Simulation summary

crystal & space group & theory & remark & energy of mixing from Na2Mn3Te4 and Li2Mn3Te4 in the Cm structure [meV/atom] \\
\hline
NaLiMn$_{3}$Te$_{4}$ & No. 8 & rev-vdW-DF2 & doubtful: it includes the strain energy of another functional's geometry & 0.963 \\